[MS1] Sc₂CSb (P6₃/mmc, hexagonal): enthalpy of formation = -0.81 eV/atom
[DFT (r2SCAN)] SrCd₂Ag₃ (P6/mmm, hexagonal): intrinsic resistivity at 300 K = 10.5 uOhm cm
[r2SCAN+D3(BJ)] KBrF₂ (P6₃/mmc, hexagonal): static εr = 5.1
[vdW-DF3-opt2] InGaS3 (P63/mmc): G_VRH = 25.41 GPa, Young's modulus (Voigt–Reuss–Hill average) = 68.50 GPa, elastic stiffness constant C11 = 104.8 GPa, elastic stiffness constant C12 = 77.75 GPa, elastic stiffness constant C13 = 43.45 GPa, elastic stiffness constant C33 = 136.0 GPa
[WC] Ag₅Al (P4/mmm, tetragonal), pressure: 3 GPa: near-Fermi-level density of states (DOS, window half-width ≈ 0.2 eV) = 0.288 states/eV per atom
[hybrid DFT (HSE06)] Ga₂AlP₂N (Imm2, orthorhombic): theoretical Eg^dir = 1.292 eV
[DFT (PBEsol)] ScTa₅ (Cmmm, orthorhombic): bulk modulus = 164 GPa
[hybrid DFT (HSE06)] Sr6Ag3Al2Sn (C2) (remark: doubtful: it relaxed to a cell whose proportions differ from the given one's by over 8%): enthalpy of formation = -0.28 eV/atom